Computed values

Task: estimate the r2SCAN+D3(BJ) result for PbGe5P6 (Cm).
Answer: density 4.614 g/cm³, mean distance to the nearest neighbour 2.363 Å, lattice constant a 6.403 Å, lattice constant b 11.09 Å, lattice constant c 7.958 Å and β of the conventional cell 105.5 °

Task: estimate the MEAM (force field) result for Mo1 Pt4 (I4/m, no. 87).
Answer: elastic constant C44 86.85 GPa, Poisson's ratio (Hill average) 0.386, longitudinal speed of sound in a polycrystal 4.291 km/s, transverse speed of sound in a polycrystal 1.847 km/s and elastic Debye temperature 252.4 K